Calculated properties

| formula | space group | case | method | remark | result | expt. |
|---|---|---|---|---|---|---|
| Si | - | Ni on a lattice site (Ni_Si), total magnetic moment 0 μB for q = 0 and 1 μB for q = -1 | HSE06 | the spin is unsure | mass-weighted displacement ΔQ between the charge states (0/-1) 2.68 amu^½ Å; largest displacement of an atom between the charge states (0/-1) 0.17 Å | - |
| Ti3P-type Ta3Si | - | - | RPBE//rev-vdW-DF2 | - | formation energy -0.44 eV/atom | formation enthalpy = -37 kcal/mol, or -0.401 eV/atom (298 K) |
| the reaction BNB* → BN* + B* on Mo(321) | - | - | RPBE//rev-vdW-DF2 | not checked against measurements | reaction energy (each species adsorbed separately) -0.67 eV | - |
| Al2Cu | I4/mcm, #140 | unsupported (110) film with a thickness of 0.71 nm, made, slab of 7 atomic planes cleaved to leave Al 0.77 Å above the underlying Cu plane on each face, conduction along [001] at 300 K | r²SCAN | not checked against measurements | ballistic conductance per width (Fermi level shifted by -0.2 eV) 8.17 G₀/nm; ballistic conductance per width (Fermi level shifted by -0.1 eV) 8.26 G₀/nm; ballistic conductance per width (Fermi level shifted by +0.1 eV) 8.44 G₀/nm; ballistic conductance per width (Fermi level shifted by +0.2 eV) 8.59 G₀/nm | - |
| dissociation of adsorbed AlCl into adsorbed Al and Cl on Ru(0001) | - | - | harmonic transition-state theory on rev-vdW-DF2 | this method missed its lab check on barriers | log10 of the forward rate constant in s⁻¹ (200 °C) 6.2; log10 of the forward rate constant in s⁻¹ (300 °C) 7.3; log10 of the forward rate constant in s⁻¹ (400 °C) 8.0; log10 of the backward rate constant in s⁻¹ (300 °C, per site at unit coverages) 9.0; log10 of the reaction probability per collision from the gas (300 °C) 0.0 | - |
| a shorted capacitor of tetragonal (P4mm) PbTiO3 (001) between Ni-ended NiAl(001) electrodes | - | 17 cation planes thick, ending in PbO, CsCl-type NiAl strained to fit the film, abrupt single-domain model | RPBE on r2SCAN+rVV10 geometries | not checked against measurements | out-of-plane electric field in the film (negative if it opposes the polarization) -2.0 MV/cm | - |
| Os | P6_3/mmc, #194 | unsupported nanowire of diameter 0.73 nm with its axis along [0001], made, 13 atoms/cell | RPBE on rescaled r2SCAN geometries | not checked against measurements | excess energy over the bulk crystal (0 K) 1.786 eV/atom; excess energy per nominal surface area (0 K) 3.67 J/m² | - |
| cyclo[CCHCHCHCHCH] adsorbed on Al-terminated γ-TiAl(110) | - | - | rev-vdW-DF2 | - | shortest bond from adsorbate C to surface Al 2.10 Å; longest C-C bond length within the adsorbate 1.42 Å | - |
| methylated amorphous SiO2 with 2.8 Si-CH3/nm² and 1.4 OH/nm² (model of SiOCH) | - | (1,3-cyclohexadiene)(p-cymene)ruthenium adsorbed on a full inhibitor layer of acetic acid (bound by AcOH + OH* → C2H3O2* + H2O; 0.7 per nm²), 1.45 nm² slab cell, gas phase at 10 Pa | transition-state theory on ωB97M-V//r2SCAN+rVV10 | not checked against measurements; one patch of a glass that a learned potential made; the slab may have a lower form; with estimated vibrations | log10 of the equilibrium fractional coverage by the intact molecule, ignoring reactions (250 °C) -7.3 | - |
| a-Al2O3 with a surface OH coverage of 7.2 per nm² | - | reaction Mo(CO)6 → Mo(CO)5* + CO at a full inhibitor layer of aniline (bound by aniline + OH* → C6H6N* + H2O; 4.5 per nm²), 1.11 nm² slab cell, gas phase at 10 Pa | transition-state theory on ωB97M-V//r2SCAN+rVV10 | not checked against measurements; from a constrained structure, not a true saddle; one patch of a glass that a learned potential made; the slab has a lower form; with estimated vibrations | log10 of the rate constant of the reaction from the adsorbed state in s⁻¹ (250 °C) -61.6 | - |
| Ir(111), with a quarter layer of O in fcc hollows (2×2) | - | reaction RuCp2 → C10H9Ru* + H* (dissociative adsorption), periodic surface cell, 1.02 nm² | RPBE//r2SCAN+rVV10 | not checked against measurements | reaction energy (from the separated reactants to the product) 0.68 eV; reaction energy (from the separated reactants to the product, at the best site found) 0.53 eV | - |
| LiCa2Si3 | Pnnm | r2SCAN structure, axes c < a < b | HSE06 + Boltzmann transport with a constant mean free path | not checked against measurements | transverse orbital magnetoresistance Δρ/ρ (averaged over three axes, with field times mean free path at 100 T nm) 1.2 %; transverse orbital magnetoresistance Δρ/ρ (averaged over three axes, with field times mean free path at 1000 T nm) 65 %; longitudinal orbital magnetoresistance Δρ/ρ (averaged over three axes, with field times mean free path at 100 T nm) 0.58 %; longitudinal orbital magnetoresistance Δρ/ρ (averaged over three axes, with field times mean free path at 1000 T nm) 16 % | - |
| aqueous cleavage of the Si-O bond of Si(OH)2-O in the ring Si(OH)2O(Si(OH)2O)3 (a cluster model of SiO2) by acid hydrolysis with H3O⁺ | - | 3 additional explicit water molecules, 1 M etchant, associative mechanism | ωB97M-V/SMD//B3LYP-D4 | this method missed its lab check; the change with temperature is unreliable; probably too high, as the hydronium must stay beside the bond | Gibbs energy barrier at 80 °C (largest rise from the reactants or any minimum reached first) 95.3 kJ/mol; log10 of the Eyring rate per bond in s⁻¹ (80 °C, 1 mol/L of etchant) -1.2; Gibbs energy barrier at 160 °C (largest rise from the reactants or any minimum reached first) 113.1 kJ/mol; log10 of the Eyring rate per bond in s⁻¹ (160 °C, 1 mol/L of etchant) -0.7 | - |
| amorphous In-Zn-O with In:Zn = 1:3 | - | In atom (bonded to 5 O; to 6 O without the defect; 3.98 Å from the defect) at interstitial H (charge +1; as a hydroxyl; nearest metals Zn at 2.4 Å, Zn at 2.5 Å, Zn at 2.5 Å, Zn at 2.5 Å and In at 2.6 Å) | HSE06 on r2SCAN geometries | such values missed their lab check, which had only other elements; a learned potential made the glass | quadrupole coupling C_Q of ¹¹⁵In 285 MHz | - |
| amorphous 1:1:2 indium-gallium-zinc oxide | - | H atom (neighbours Ga at 1.56 Å (which has 3 O), Zn at 2.06 Å (4 O); nearest O at 2.29 and 2.68 Å) at interstitial H (charge -1; as H on metal; nearest metals Ga at 1.6 Å, Zn at 2.1 Å, Ga at 2.6 Å, Zn at 2.7 Å and Ga at 3.1 Å) | LAK on r2SCAN geometries | such values missed their lab check, which had only other elements; a learned potential made the glass; usually not the lowest form at this charge | quadrupole coupling C_Q of ²H 0.089 MHz; field-gradient asymmetry η 0.08 | - |
| a free-standing (-101) film of 8 cation layers cut from monoclinic (P21/c) HfO2 | - | with 3 × (O replaced by 2 F) on each face per 35 Å² cell | PBEsol on r2SCAN+rVV10 geometries | not checked against measurements | surface energy (mean of both faces, relative to the crystal and free HF and H2O at 0 K) -0.81 J/m2; energy relative to the bulk monoclinic (P21/c) phase and free HF and H2O at 0 K -220.3 meV per cation; energy change from the bare film (per O replaced by 2 F, taking up HF and giving off H2O, negative if favorable) -1.667 eV; magnitude of the difference between its faces' vacuum levels 0.01 eV | - |
| AlN | - | Se on the N site (Se_N) | DD-RSH-CAM | - | distance from the Se atom to its nearest neighbour, Al (charge +1) 2.27 Å; displacement of the Se atom from the lattice site (charge +1) 0.07 Å; distance from the Se atom to its nearest neighbour, Al (charge 0) 2.28 Å; displacement of the Se atom from the lattice site (charge 0) 0.11 Å | - |
| amorphous Ga-Zn oxide (Ga:Zn = 1:1) | - | Ga atom (neighbours O at 1.79, 1.83 and 1.85 Å; H at 1.70 Å; nearest metal Ga at 3.00 Å; 1.7 Å from the defect) at an O vacancy holding one H (charge 0; as H on metal; the missing O was bonded to 2 Ga and 1 Zn; nearest metals Ga at 1.6 Å, Ga at 1.9 Å, Zn at 2.5 Å, Zn at 3.0 Å and Zn at 3.3 Å) | LAK on r2SCAN geometries | not checked against measurements; a learned potential made the glass; the isotropic part lacks core polarization; this form is never the stable one in HSE06 | isotropic ⁶⁹Ga hyperfine coupling 193 MHz; principal ⁶⁹Ga hyperfine value (smallest in size) 174 MHz; principal ⁶⁹Ga hyperfine value (middle in size) 174 MHz; principal ⁶⁹Ga hyperfine value (largest in size) 232 MHz | - |
| bare Cu(111) surface | - | C atom (bonded to 2 C and N) of intact adsorbed aniline, θ = 1.14 nm⁻² | r2SCAN+rVV10 | - | bond length C-C 1.40 Å; bond length C-N 1.41 Å; height above the adsorbate-free surface's top heavy atom 2.6 Å | - |
| a-InGaZnO4 cooled at a rate of 3 × 10¹² K/s | - | nearest metal to an H on metal at an O vacancy holding one H (charge -1; with two electrons trapped on metals) | LAK ΔSCF on r2SCAN geometries | not checked against measurements; a learned potential made the glass; without the cell's charged background, about 0.2 eV higher per unit of positive charge; some sites may ionize in a larger cell; most sites are probably less stable than at charge +1 | core-level Zn 2p binding-energy shift (relative to its element's mean in the defect-free film, mean over 7 sites where that is Zn) 0.06 eV; core-level Zn 2p binding-energy shift (relative to its element's mean in the defect-free film, lowest of 7 sites where that is Zn) -0.43 eV; core-level Zn 2p binding-energy shift (relative to its element's mean in the defect-free film, highest of 7 sites where that is Zn) 0.29 eV | - |
| α-AlF3(01-12) at its fivefold site | - | reaction Al* + 3 F* + 3 Hacac(g) → Al vacancy + Al(acac)3(g) + 3 HF(g) at a top Al atom (originally bonded to 5 F), 1.92 nm² cell | ωB97M-V//r2SCAN+rVV10 | r2SCAN+rVV10 missed its lab check on which materials etch | overall reaction energy per atom removed 4.12 eV | - |
| Cl on O's site in amorphous In-Ga-Zn oxide (In:Ga:Zn = 4:2:3) | - | at an O site originally bonded to In at 2.05 Å, In at 2.10 Å, In at 2.11 Å | HSE06 (relaxed in HSE06) | a learned potential made the glass; not checked against measurements; one site in one model; includes a lasting rearrangement of the glass | transition level below conduction band (+1/-1) -0.74 eV | - |
| substitutional OH on the S site in freestanding single-layer 1T-ZrS2 | - | - | rev-vdW-DF2 | - | most stable charge with Fermi level in mid gap 1 e | - |
| SiGe (F-43m) with C on 3.12% of the Si sites (7.3×10²⁰ cm⁻³) | - | ordered alloy, periodic array of neutral dopants, at the undoped r2SCAN lattice, no spin-orbit coupling | LAK on r2SCAN geometries | not checked against measurements | energy of the conduction valley at L relative to the band edge (undoped host) 0.451 eV; change on doping in the energy of the conduction valley at L relative to the band edge -0.062 eV | - |